Computed values

SnSi3 (P-4m2, No. 115) (fixed Si3Ge cell) was studied in DFT (PBE), where its mean nearest-neighbour distance equals 2.360 Å and its mean distance d_avg of the 4 nearest atoms from the Sn site equals 2.488 Å.
Within MACE-MPA-0 (machine-learned potential), Y2Sc2AlN5 (R3m, No. 160) (remark: without LO-TO splitting) is found to have a maximum zone-center phonon frequency (no LO-TO splitting) of 632 cm^-1.
Within MACE-MPA-0 (machine-learned potential), MnAsS (Pnma, No. 62) (remark: not the ground state) is found to have a V/N of 20.8 Å^3/atom.
Within DFT (PBE), AgCu2Bi (F-43m, No. 216) is found to have a calculated bandgap of 0.00 eV.